Calculated properties

formula & symmetry & case & theory & remark & result \\
\hline
ordered Zr0.5Hf0.5GeSb & P4mm, No. 99 & - & PET-MAD-S 1.6 (machine-learned potential) & - & min. optical phonon freq. at Γ (imag. as negative) 85.95 cm⁻¹ \\
Mg3PBr3 & Pm-3m, No. 221 & - & DFT-PBEsol & - & single-crystal elastic constant C44 30.56 GPa; Poisson's ratio νH in the Hill approximation 0.230; longitudinal wave velocity of the polycrystalline aggregate 5.110 km/s; S-wave velocity of the polycrystalline material 3.027 km/s; Debye temperature from elastic wave velocities 353.9 K \\
Cd4S3Se & I4/mmm & - & vdW-DF-C09 & - & mean density of states in a window of roughly ±0.2 eV centred on EF 0.165 states/eV per atom \\
InGa2PAs2 & Imm2, No. 44 & - & DFT-HSE06 & - & ΔHf -0.41 eV/atom \\
yttrium disilicide & P6/mmm, No. 191 & +2.4% shear strain between [0001] and [1-100] & DFT-PBEsol & without LO-TO splitting & ω_max(Γ) 417 cm⁻¹ \\
CsRbC2N2 & Pmm2 & - & MACE-MPA-0 (machine-learned potential) & doubtful: the cell and its end members may not have kept one structure & energy relative to the composition-weighted average of RbCN and CsCN in their Pmmn forms 13.69 meV atom⁻¹ \\
ZrMoS4 & Pm, No. 6 & +3% biaxial strain in the (001) plane, other dimensions held & HSE06+D3(BJ) & without LO-TO splitting & ω_max(Γ) 406 cm⁻¹ \\
Ta3TiW4 & P4/mmm, No. 123 & - & DFT-HSE06 & - & ΔHf -0.01 eV/atom \\
SrCaMgPAs & Cmc21 & - & DFT-PBEsol & doubtful & average electronic part of the relative permittivity 8.667; long-wavelength index of refraction (isotropic average) 2.944 \\
ZnCd3O4 & Pm-3m & - & DFT-PBEsol & doubtful: the cell and its end members may not have kept one structure & energy relative to the composition-weighted average of ZnO and CdO in their Fm-3m forms 70.29 meV atom⁻¹ \\
K2BaTa2O7 & I4/mmm, No. 139 & at 4 GPa & DFT-HSE06 & - & lattice parameter a 3.977 Å; c-axis length 21.59 Å; mass density 6.704 g/cm^3; average distance from each atom to its closest neighbor 2.126 Å; shortest O–neighbor distance in the first coordination shell 1.831 Å; d_max from O to its first coordination shell 2.153 Å \\
LaRuNiP2 & I-4m2 & - & DFT-PBEsol & - & min. optical phonon freq. at Γ (imag. as negative) 99.23 cm⁻¹; phonon resistivity ρph perpendicular to c at T = 300 K 104.1 micro-ohm cm; c-axis ρe-ph at 300 K 177.2 micro-ohm cm; e-ph coupling constant 0.882; average distance an electron travels between collisions at 300 K 1.642 nm \\
CsVS2 & C2/c & -1% uniaxial strain along [010] & DFT-PBEsol & - & d_max from S to its first coordination shell 2.223 Å; mean ε_trans 0.240 % \\
WTi3C4 & P-6m2, No. 187 & - & PET-OMAD-S (machine-learned potential) & - & average volume per atom 10.4 Å^3/atom \\
BaAl2Se4 & Cccm, No. 66 & - & DFT-r2SCAN & - & min. optical phonon freq. at Γ (imag. as negative) 34.17 cm⁻¹; mean phonon thermal conductivity κph at a temperature of 300 K 2.478 W m⁻¹ K⁻¹; mean phonon thermal conductivity κph at 300 K, excluding phonon-isotope scattering 2.519 W m⁻¹ K⁻¹ \\
InAlTe3 & C2/m & - & rVV10 & - & ΔHf -0.27 eV/atom \\
ordered Ta0.5Nb0.5As2 & Cm, No. 8 & +1.5% uniaxial strain along [001] & DFT-PBEsol & - & min. optical phonon freq. at Γ (imag. as negative) 125.7 cm⁻¹ \\
RbTaOI2Br2 & C2, No. 5 & - & HSE06+D3(BJ) & - & S-wave velocity of the polycrystalline material 1.645 km/s; Debye temperature from elastic wave velocities 175.1 K \\
ZrIrPdAl & F-43m, No. 216 & - & DFT-PBEsol & - & compression modulus 194 GPa \\
Ga2AlAsP4 & Amm2 & - & DFT-HSE06 & - & ΔHf -0.23 eV/atom \\
calcium trisulfide & Aea2, No. 41 & - & DFT-PBEsol & without LO-TO splitting & ω_max(Γ) 480 cm⁻¹ \\
Pd5Cd & P4/mmm, No. 123 & - & DFT-r2SCAN & - & min. optical phonon freq. at Γ (imag. as negative) 69.77 cm⁻¹ \\
Sn2CGe & P3m1, No. 156 & - & PET-MAD-S 1.6 (machine-learned potential) & - & compression modulus 72 GPa \\
Sr4Te3 & R-3m, No. 166 & - & PET-OMat-S+D3(BJ) (machine-learned potential) & - & ΔHf -1.44 eV/atom \\